Computed values

Q: What does CHGNet 0.3.0 (machine-learned potential) give for MnPb4 (Fmmm) (biaxially strained by -1% in the (001) plane) (remark: not the ground state)?
A: The V/N is 31 Å^3/atom.

Q: What does GGA-PBEsol give for K2PtI3Br (Amm2)?
A: The V/N is 39 Å^3/atom.

Task: estimate the PET-OMat-S (machine-learned potential) result for PbSiGe2 (Amm2) (-0.8% strain applied along the [100] axis).
Answer: V/N 27 Å^3/atom

Task: estimate the HSE result for BaMgZn2 (R3m) (-2% uniaxial strain along [0001]).
Answer: V/N 28 Å^3/atom